DFT results

The (010) facet of Cu₅GePd₆ (Cmmm, orthorhombic) (6.3 Å slab) was studied in PET-OMAD-S (machine-learned potential), where its surface formation energy equals 1.6 J/m2.

Experimentally, CdO (Fm-3m) has a mean surface energy of 0.5 J/m² (rough surface enthalpy from heat of dissolution of powder, heat of solution calorimetry). Within N12-SX, the (100) facet of CdO (I4/mcm, tetragonal) (7.6 Å slab) (remark: doubtful: it includes the strain energy of another functional's geometry) is found to have a surface formation energy of 0.5 J/m2.